Computed values

rev-vdW-DF2 predicts that an adlayer of SiH on Ru(0001) (1.02 nm² cell) has a mean formation energy per adsorbate at 14.7 per nm², against SiH$_4$(g) and H$_2$(g) of -1.18 eV and a mean formation energy per adsorbate at 15.7 per nm², against SiH$_4$(g) and H$_2$(g) of -1.04 eV.